Computed values

wurtzite AlN with Be on 16.7% of the cation sites and Zr on 16.7% of the cation sites (stress-free, one quasi-random Al32Be8Zr8N48 cell, uniform polarization reversal through the layered hexagonal structure) was studied in r2SCAN+rVV10 (remark: this method missed its lab check; real films switch at far lower fields), where its theoretical intrinsic coercivity from the steepest slope of the polarization-reversal path, forward equals 19.2 MV/cm and its intrinsic coercive field from the maximum slope of the switching path, backward equals 18.8 MV/cm.
A Ga atom (with a share of the trapped electrons; neighbours O at 1.81, 1.88 and 1.89 Å; nearest metal Zn at 2.70 Å; 3.35 Å from the defect) at interstitial H (charge -1; as a hydroxyl; nearest metals Zn at 2.2 Å, Zn at 2.4 Å, Zn at 2.5 Å, In at 3.0 Å and In at 3.1 Å) in amorphous In-Ga-Zn oxide (In:Ga:Zn = 3:2:1) was studied in LAK ΔSCF on r2SCAN geometries (remark: not checked against measurements; a learned potential made the glass; the structure isn't a minimum in HSE06; it may ionize in a larger cell; metals trap two of the electrons, and in HSE06 such forms are almost never as stable as charge +1; without the cell's charged background, about 0.2 eV higher per unit of positive charge), where its Ga 2p chemical shift in binding energy, referenced to the average of all Ga sites in the defect-free film equals -0.53 eV.
Within PBEsol on HSE06 geometries, Y on Zr's site next to Y on Zr's site in HfZrO4 in Pc (polar orthorhombic phase, Hf and Zr in alternate (001) planes, charge -1, spin 1/2, about C1 symmetry, nucleus: Hf with 7 O at 2.09 to 2.25 Å, 2.1 Å from the atom with the most spin) (remark: this charge is never the stable one) is found to have a site spin magnetisation (Voronoi-cell integration) of -0.009 electrons.
Within DFT-r2SCAN, an Ag atom occupying a Zn lattice site adjacent to an Al atom occupying a Zn lattice site in wurtzite ZnO in P6_3mc, hexagonal (charge +1, C1 symmetry, atom: the defect's Al, with 4 O as neighbours) is found to have an on-site IFC along the stiffest principal axis (rest of the lattice fixed) of 28.0 eV/Å², a self-force constant along the middle principal axis with the rest of the lattice frozen of 24.7 eV/Å² and a minimum principal value of the onsite force-constant tensor Φ_ii (all other atoms clamped) of 23.5 eV/Å².
a regular interfacial Si-N bond at polar 4H-SiC faces covered by nitrided SiO2 (0.3 Å into the amorphous SiO2 from interface 1, the Si face, (0001), of 4H-SiC against nitrided SiO2, total charge 0, reaction: among the atoms of Si-N + HCl, a step that breaks Si-C and Cl-H and forms Si-Cl, Si-C and N-H) was studied in DFT-r2SCAN (remark: one path at one site in one model; not checked against measurements), where its final-state energy relative to the isolated neutral site and gas-phase HCl equals 0.32 eV.
Within rev-vdW-DF2, CH3 on Al/Sc-terminated Al3Sc(111) with 5.2 preadsorbed I atoms/nm² (supercell area of 1.16 nm²) is found to have a q_ads (Bader) of -0.75 e, an adsorption-induced work function change of 0.09 eV and a wavenumber of the stiffest harmonic adsorbate mode of 3007 cm⁻¹.
interstitial O2 in a-InGaZnO with In:Ga:Zn = 1:1:2 (at the edge of a void, where it stays an S = 1 O2 molecule at net charge 0, neither O attached to a metal atom) was studied in DFT-r2SCAN (remark: a learned potential made the glass; not checked against measurements, and a related check on crystals missed; one site in one model; includes a lasting rearrangement of the glass), where its charge-state transition level (0/-2) under the CBM equals 0.42 eV, its charge-state transition level (0/-1) under the CBM equals 0.55 eV and its charge-state transition level (-1/-2) under the CBM equals 0.28 eV.
An N atom (in NH2; bonded to 2 H, and to In of the surface) of the adsorbed product of the step NH3 → NH2* + H* (NH3 dissociates at a bond to H) on clean InAs(110) slab (0.64 nm⁻² coverage) was studied in r2SCAN on r2SCAN+rVV10 geometries (remark: the product may have lower forms), where its N Bader charge (ground state) equals -1.31 e, its net Bader charge of the core-ionized nitrogen atom, core-hole charge included equals -1.24 e and its core-hole-induced increase in the adsorbate's Bader electron count (overestimates CT) equals 0.40.
Within rev-vdW-DF2//r2SCAN+rVV10, the reaction O-H* + GaMe3 → O-GaMe2* + CH4 (first ligand exchange) on a-InGaZnO4 at a surface coverage of 6.9 OH/nm² (cell area 1.16 nm²) (remark: r2SCAN+rVV10 missed its lab check on barriers; one patch of a glass that a learned potential made) is found to have an E_act (adsorbed reactants → TS) of 0.56 eV, a barrier height measured from the separated reactants of -0.53 eV and a reverse barrier from the adsorbed products of 1.62 eV.
Within HSE06 on r2SCAN+rVV10 geometries, La impurity replacing Hf at the 180° DW on (010) in the polar o-phase (Pca2_1) of HfO2 (tetragonal pattern retained, polar layers in registry, -2% biaxial strain perpendicular to the polar axis, charge state -1, defect at fractional (0, 0, 0) of the non-polar parent, 52 Å² of wall area per defect) (remark: not checked against measurements; uncorrected for its images' field, which can attract the wall) is found to have an absolute domain-to-domain energy difference of the defect of 0.000 eV.
Within DFT-r2SCAN, an O atom (bonded to 1 In and 2 Ga at 1.84 to 2.16 Å) (the lower in coupling of 2 such) in a-In-Ga-O (cation ratio In:Ga = 1:2) (melt-quench model no. 5, without defects) (remark: such values missed their lab check; a learned potential made the glass) is found to have a ¹⁷O NMR quadrupolar coupling parameter C_Q of 3.86 MHz and an EFG tensor asymmetry of 0.33.
Within PBEsol on r2SCAN geometries, Cr diffusing by the vacancy mechanism in ScAl in Pm-3m, cubic (Sc-site substitutional–vacancy pair, vacancy also on the Sc site) (remark: not checked against measurements) is found to have a vacancy–solute binding energy, positive for attraction of 0.10 eV.
Within HSE06 on r2SCAN geometries, orthorhombic Pmc2₁ MgZnO2 with Cl at 2.6×10²¹ cm⁻³ on 6.25% of O sites (ordered alloy, periodic array of neutral dopants, site beside 2 Mg and 2 Zn, at the undoped r2SCAN lattice, site symmetry m, no spin-orbit coupling) (remark: this method missed its lab check; another form is close in energy, and other methods may prefer it) is found to have a calculated E_g(charged) − E_g(neutral) for the undoped host with as many extra electrons in jellium of -0.304 eV, an upward shift of the absorption onset energy (pristine host, same electron density, uniform neutralising background) of 1.417 eV, an optical effective mass of the undoped host with the same number of electrons added in a jellium background of 0.547 m_0 and an unscreened free-carrier plasma energy of the undoped crystal with as many electrons and a uniform neutralising background of 2.58 eV.
The adsorbed product of the step O-GaEt2* + N2O → O-GaEt(OEt)* + N2 (earlier: GaEt3 binds at O-H and loses Et as C2H6) on (010)-oriented β-Ga2O3 with a hydroxylated surface (terminal OH: 5.8 × 10¹⁴ cm⁻², bridging OH: 5.8 × 10¹⁴ cm⁻²) (0.73 nm⁻² coverage) was studied in r2SCAN on r2SCAN+rVV10 geometries (remark: the product may have lower forms), where its vacuum-level shift upon adsorption (vs. the adsorbate-free surface) equals -0.46 eV.
The reaction Si-C + H2S → Si-SH + H-C of one molecule with one Si-C bond in amorphous SiOC (9 at.% C, no H, modeled as Si42C10O64) (at one 1.93 Å bond picked as typical, with the attacked Si bonded to 2 O and 2 C, and the leaving C to 4 Si at angles of 108°, 111° and 127° to the bond, before the molecule comes) was studied in r2SCAN+rVV10 (remark: the glass is a bond-switching model), where its net Bader charge of the silicon atom under attack equals 3.00 e and its AIM charge on the departing carbon atom equals -2.74 e.
the gas-phase protolysis TaH2Cp2I + HI → TaHCp2I2 + H2 was studied in ωB97X-D3(BJ), where its length of the newly formed Ta–I bond in the first product equals 2.83 Å, its Mayer bond order of the new Ta-I bond in the first product equals 0.90, its Hirshfeld stockholder charge on the first product's tantalum atom equals 0.35 e, its newly formed H–H bond length in the second product equals 0.76 Å and its H–H Mayer bond order (newly formed bond, second product) equals 1.00.
Within DFT-r2SCAN, a Ga atom (bonded to 4 O; 3.64 Å from the defect) at interstitial H (charge +1; as a hydroxyl; nearest metals Ga at 2.3 Å, Zn at 2.4 Å, Ga at 2.5 Å, Ga at 2.5 Å and Zn at 2.6 Å) in a-Ga-Zn-O (cation ratio Ga:Zn = 2:1) (remark: such values missed their lab check; a learned potential made the glass) is found to have a ⁷¹Ga C_Q of -15.8 MHz and an EFG tensor asymmetry of 0.69.
Within PBEsol on HSE06 geometries, a Lu atom occupying a Hf lattice site adjacent to a Ti atom occupying a Hf lattice site in baddeleyite-type HfO2 (charge 0, spin 1/2, about C1 symmetry, nucleus: O with 1 Ti at 1.82 Å, 1 Hf at 2.19 Å and 1 Lu at 2.24 Å, 2.58 Å from the atom with the most spin) (remark: the sign means little, as η is near 1) is found to have a C_Q(¹⁷O) of -2.03 MHz.
Within rev-vdW-DF2, the band of the antisymmetric Si-C stretch of C bonded to four Si (mixed with the rock of SiH3 bonded to C; the higher in wavenumber of 2 such; 2 modes per cell) at the reacting site after the step Si2H6(g) → SiH3* + SiH3* (at the two atoms of one dimer (bare Si and bare C)) on Si(001)-(2×1):H surface (termination intact outside the sites involved) (2.4 nm² surface cell) (remark: the product may have lower forms) is found to have an average length of the stretching bonds of 1.981 Å.
Within DFT-HSE06, a Hf atom occupying a Ge lattice site adjacent to a N atom occupying an O lattice site in α-quartz GeO2 in P3_121, trigonal (charge +1, spin 1, about C1 symmetry, nucleus: O with 2 Ge at 1.73 to 1.74 Å, 2.7 Å from the atom with the most spin) is found to have a ¹⁷O A-tensor eigenvalue of smallest magnitude of -6.30 MHz, a ¹⁷O principal hyperfine coupling constant (middle by magnitude) of -7.72 MHz, a largest-magnitude principal value of the ¹⁷O hyperfine tensor of -13.0 MHz and a core correction A_1c to the ¹⁷O Fermi-contact hyperfine coupling of 1.51 MHz.
Within B3LYP-D4/C-PCM, the aqueous oxidation of the Si-B bond of SiH2(OH)-BH3⁻ (a cluster model of boron-doped silicon) by peracetic acid with HF (3 more explicit waters, c(etchant) = 1 mol/L, etchant preassembled, oxidation in one step) (remark: this method missed its lab check; another of the molecules may react from a side branch more easily) is found to have a rise in G at 25 °C evaluated between the same two points as the ωB97M-V barrier of 71.2 kJ/mol.
Within LDA on PBEsol geometries, antisite disorder in Ni3Si in Pm-3m (long-range order parameter 0.74, where 1 is ordered and 0 random, begun with parallel moments) is found to have an average local moment magnitude of 0.00 μ_B and a highest absolute value of the atom-resolved magnetic moments m_i of 0.14 μ_B.
Within ωB97X-D3(BJ), the transition state of the gas-phase protolysis TaH3Cp2 + CH3SH → TaH3(CH3S)Cp + CpH (singlet PES) is found to have a distance between the Ta and C atoms of the bond being broken of 2.57 Å, an order of the breaking tantalum-carbon bond from Mayer analysis of 0.69, a distance between the H and S atoms of the bond being broken of 1.70 Å, an order of the breaking hydrogen-sulfur bond from Mayer analysis of 0.41, an interatomic distance R(Ta-S) of the incipient bond of 2.54 Å and a Mayer bond order of the forming Ta-S bond of 0.76.
Within DD-r2SCAN, interstitial Be in zinc-blende ZnS in F-43m (in the lowest form on its migration path) (remark: not checked against measurements) is found to have an Ω_rel for q = +2 with E_F at the valence-band maximum of 17.5 Å3 and a relaxation volume for q = +2, E_F at the CBM of 37.3 Å3.
a single adatom of Sb at a step of type A (square microfacet) on Re(0001) was studied in transition-state theory on r2SCAN+rVV10 (remark: this method missed its lab check on barriers; only a scale, as the barrier is under 3 kT), where its on-terrace surface-diffusion hopping rate per path at 100 °C equals 1.1e+11 s⁻¹, its on-terrace surface-diffusion hopping rate per path at 250 °C equals 2.2e+11 s⁻¹ and its on-terrace surface-diffusion hopping rate per path at 400 °C equals 3.3e+11 s⁻¹.
Within DFT-HSE06, Hf-site Nb near the a-HfO2/a-SiO2 interface (0.2 Å into the amorphous HfO2 from interface 2, at a site bonded to 7 O, Fermi level at the VBM of amorphous HfO2, against bcc Nb and hcp Hf) (remark: one site in one model; a hybrid's energy for a metal is a doubtful reference; not checked against measurements) is found to have a ΔH_f (q = +1) of 0.06 eV and a ΔH_f (q = 0) of 3.18 eV.
Within binary-encounter-Bethe (BEB) theory on G0W0 levels//ωB97X-D3(BJ), gaseous Fe(dmbd) (name: (2,3-dimethylbutadiene)iron) (remark: not checked against measurements) is found to have a total electron impact ionisation cross-section at 50 eV of 19.9 Å², a total electron impact ionisation cross-section at 70 eV of 21.0 Å², a total electron impact ionisation cross-section at 100 eV of 20.6 Å², a total electron impact ionisation cross-section at 200 eV of 16.7 Å², a total electron impact ionisation cross-section at 500 eV of 10.1 Å² and a total electron impact ionisation cross-section at 1000 eV of 6.20 Å².
Within LAK + defect scattering theory, a N interstitial adjacent to the Al vacancy in Al3Zr in I4/mmm, tetragonal (vacant Al 4e position, D0_23 lattice) (remark: not checked against measurements) is found to have a Δρ_0,avg/c in the dilute limit of 39.4 μΩ cm per at.%.
Within r2SCAN ΔSCF, a substitutional As impurity adjacent to a substitutional Sb impurity in diamond-cubic Ge (at the measured lattice, charge 0, atom: Sb with 3 Ge at 2.62 to 2.63 Å, part of the defect) (remark: such values missed their lab check, which had only other elements; one k-point can split like atoms by about 0.3 eV) is found to have a Sb 3d BE shift referenced to the antimony-on-germanium defect with charge +1 of -0.93 eV, an initial-state contribution to the Sb 3d core-level shift relative to substitutional Sb on the Ge site in charge state +1 of -0.97 eV and a final-state component of the Sb 3d CLS (vs. Sb_Ge with q = +1) of 0.04 eV.
a shorted capacitor of polar (Pca21) HfO2 (111) between Ru(0001) electrodes (6 cation planes thick, hcp Ru strained to fit the film, abrupt single-domain model, polarization counted from cubic fluorite, with 1/2 O removed and 1/2 N added for each outermost cation at its top interface, polarized away from the top interface, planes counted from the interface that the polarization points away from) was studied in r2SCAN+rVV10 (remark: not checked against measurements), where its cation–anion polar displacement along the film normal in cation plane 2 equals 0.18 Å, its cation–anion polar displacement along the film normal in cation plane 3 equals 0.18 Å, its cation–anion polar displacement along the film normal in cation plane 4 equals 0.18 Å, its cation–anion polar displacement along the film normal in cation plane 5 equals 0.18 Å and its cation–anion polar displacement along the film normal in cation plane 6 equals 0.23 Å.
Co(CO)3(NO)* → Co(CO)2(NO)* + CO* on CoSi2(111) with Si termination and a N(CH3)2 precoverage of 2.7 per nm² (supercell area of 1.12 nm²) was studied in optB88-vdW//rev-vdW-DF2 (remark: the same calculation in rev-vdW-DF2 missed its lab check on clean surfaces' barriers; any barrier to entering the layer is left out; DFT didn't follow the whole path), where its transition-state energy relative to the gas-phase reactant equals -0.21 eV.
Within DD-RSH-CAM, a Se atom occupying a F lattice site in CaF2 in Fm-3m, cubic (remark: an unsure finite-size correction; the carriers may be the host's own; a charge may not be stable; the host's gap may be too wide; this method missed its lab check) is found to have a charge-state transition level (+5/+3) referenced to the VBM of 4.21 eV and a charge-state transition level (+5/+3) under the CBM of 9.13 eV.